DFT results

When substitutional In on the Ge site in hexagonal Fe5Ge3 [P6_3/mcm, No. 193] (1/12 substitution) is calculated with PBEsol, the substitution energy is 1.19 eV.

When the (001) facet of tetragonal PdNi4Cu4 [I4/mmm, No. 139] (film 3.5 angstroms in thickness) is calculated with HSE06 (remark: doubtful), the work function is 4.39 eV.

We ran PBEsol on monoclinic In3AsSb2 [C2/m, No. 12] and found that its density of states within about 0.4 eV of the Fermi level is 0.375 states/eV per atom.

When cubic Ca3InO [Pm-3m, No. 221] is calculated with PBEsol, the volume is 22.5 Å³ per atom.

When Al5AsSb4 [Imm2] is calculated with HISS, the computed widest gap near the Fermi level is 1.844 eV and the computed gap between filled and empty levels is 1.844 eV.

We ran PBEsol on trigonal Ti3MoRh2 [P-3m1, No. 164] and found that its elastic constant C33 is 313.3 GPa, its elastic constant C44 is 103.8 GPa, its Poisson's ratio (Hill average) is 0.312, its longitudinal speed of sound in a polycrystal is 6.229 km/s, its transverse speed of sound in a polycrystal is 3.255 km/s and its elastic Debye temperature is 444.0 K.

When the (110) facet of monoclinic Ni2PtF8 [C2/m, No. 12] (film 10.8 angstroms in thickness) is calculated with r2SCAN (remark: not the ground state), the net moment is 0.36 μB per atom.

We ran r²SCAN+rVV10 on the (10-10) facet of hexagonal Zr2Fe3Si [P6_3/mmc, No. 194] (film 4.3 angstroms in thickness) and found that its net moment is 0.91 μB per atom.

We ran vdW-DF3-opt2 on cubic AgRh5Se8 [F-43m, No. 216] (remark: doubtful: it includes the strain energy of another functional's geometry) and found that its energy of formation is -0.34 eV per atom.

We ran PET-OMat-S (machine-learned potential) on substitutional Zr on the Hf site in tetragonal Hf2IrNi3Si4 [P-4m2, No. 115] (1/8 substitution) and found that its substitution energy is -0.31 eV.

When Mg substituting for Al (site 1 of 3) in GaAl3Sb4 [Cc] (1 in 12) is calculated with BLYP (remark: doubtful: it includes the strain energy of another functional's geometry), the substitution energy is 0.33 eV.

When trigonal Ba3Bi2 [P-3m1, No. 164] is calculated with HSE06, the computed band gap is 0.50 eV.

When the (10-10) facet of rhombohedral AuBi2Sb [R-3m, No. 166] (film 11.2 angstroms in thickness) is calculated with r²SCAN+SOC, the density of states within about 0.2 eV of the Fermi level is 0.457 states/eV per atom.

When tetragonal Ta4WMn5 [P4/mmm, No. 123] is calculated with HSE06, the computed band gap is 0.00 eV.

When substitutional As on the Te site (site 5 of 5) in trigonal Hf3STe5 [P3m1, No. 156] (1/20 substitution) is calculated with r²SCAN+D3(BJ), the substitution energy is 1.16 eV.

We ran PBEsol on the (010) facet of monoclinic Ag2InSe2S [Cc, No. 9] (film 6.2 angstroms in thickness) and found that its work function is 5.70 eV.

When substitutional Au on the Hg site in tetragonal Li2HgSnTe4 [I-42m, No. 121] (1/4 substitution) is calculated with MACE-MPA-0 (machine-learned potential), the substitution energy is 0.54 eV.

We ran PBEsol on Na2PbI4 [Cmmm] and found that its bulk modulus is 11 GPa.

When the (10-11) facet of rhombohedral Ba4Zn2In [R-3m, No. 166] (film 9.8 angstroms in thickness) is calculated with HISS, the computed band gap is 0.00 eV.

We ran r2SCAN on the (11-20) surface of Y2Cu2GeSn [P3m1] (8.7 Å film) and found that its mean distance to the nearest neighbour is 2.628 Å, its distance between the film's outermost nuclei is 7.141 Å and its shortest distance between two atoms is 2.497 Å.

We ran rMS-RPBEl on Ag substituting for Ti in L12 TiPt3 [Pm-3m] (1 in 8) (remark: doubtful) and found that its density of states within about 0.4 eV of the Fermi level is 0.437 states/eV per atom.

We ran HSE06 on the (11-20) facet of rhombohedral KIrSe2 [R-3m, No. 166] (film 9.7 angstroms in thickness) and found that its computed smallest direct gap is 1.132 eV.

When substitutional Hf on the Y site (next to 12 Y) in hexagonal CaY3 [P-6m2, No. 187] (1/27 substitution) is calculated with PBEsol, the substitution energy is 0.44 eV.

When the (11-20) facet of trigonal AgAuPdSn [P3m1, No. 156] (film 7.7 angstroms in thickness) is calculated with TM (remark: doubtful: it includes the strain energy of another functional's geometry), the surface energy is 1.02 J/m².

We ran PBEsol on substitutional Mo on the Ta site (site 5 of 7) in monoclinic Ta7WC4 [Pm, No. 6] (1/14 substitution) and found that its density of states within about 0.4 eV of the Fermi level is 0.342 states/eV per atom.

We ran vdW-DF2 on a neutral N interstitial in rhombohedral Hf5ZrN6 [R32, No. 155] (48-site supercell) and found that its density of states within about 0.4 eV of the Fermi level is 0.248 states/eV per atom.

When substitutional Cl on the Te site (site 2 of 2) in rhombohedral ordered ZnS0.75Te0.25 [R3m, No. 160] (1/6 substitution) is calculated with PBEsol, the computed gap between filled and empty levels is 0.000 eV.

We ran PBEsol+SOC on the (110) facet of cubic TiW2Mn [F-43m, No. 216] (film 6.5 angstroms in thickness) and found that its surface energy is 3.15 J/m².

When the (100) facet of orthorhombic LaFe2AlO6 [Imm2, No. 44] (film 8.4 angstroms in thickness) is calculated with PBEsol, the density of states within about 0.2 eV of the Fermi level is 0.498 states/eV per atom, the spin polarisation near the Fermi level is -69.89 % and the largest spin moment on one atom is 3.458 μB.

When substitutional Bi on the Si site in monoclinic ZnTiSiO5 [Cc, No. 9] (1/4 substitution) is calculated with LDA, the net spin moment of the cell is 1 μB and the largest spin moment on one atom is 0.166 μB.

When a (010) film of Mg3In2Ga (about 14 Å thick ({110} on the underlying tetragonal axes), with Ge for the outermost Ga) is calculated with r2SCAN (remark: doubtful), the density of states within about 0.2 eV of the Fermi level is 0.364 states/eV per atom.

We ran optPBE-vdW on the (101) facet of tetragonal Ba3Cu2O6 [I4/mmm, No. 139] (film 7.7 angstroms in thickness) and found that its work function is 4.73 eV.